With PBEsol on rescaled r²SCAN geometries, we obtain for trigonal NTa2 (P-3m1, trigonal) (remark: not checked against measurements) a bulk ballistic conductance per area at 300 K (along [11-20]) of 0.692 ×10¹⁵ S/m².
Calculations on cubic HfN (Fm-3m, cubic) with RPBE on rescaled r²SCAN geometries (remark: not checked against measurements) yield a bulk ballistic conductance per area at 300 K (along [001]) of 1.04 ×10¹⁵ S/m².
With PBEsol on rescaled r²SCAN geometries, we obtain for cubic AlOs (Pm-3m, cubic) (remark: not checked against measurements) a bulk ballistic conductance per area at 300 K (along [010]) of 1.27 ×10¹⁵ S/m².
With DFT-r2SCAN, we obtain for orthorhombic Si2Zr (Cmcm, orthorhombic) (remark: not checked against measurements) a bulk ballistic conductance per area at 300 K (along [001]) of 0.374 ×10¹⁵ S/m².
Calculations on trigonal Al3Pt2 (P-3m1, trigonal) with PBEsol on rescaled r²SCAN geometries (remark: not checked against measurements) yield a bulk ballistic conductance per area at 300 K (along [1-100]) of 0.486 ×10¹⁵ S/m².
Calculations on hexagonal Re (P63/mmc, hexagonal) with PBEsol on rescaled r²SCAN geometries (remark: not checked against measurements) yield a bulk ballistic conductance per area at 300 K (along [1-100]) of 1.16 ×10¹⁵ S/m².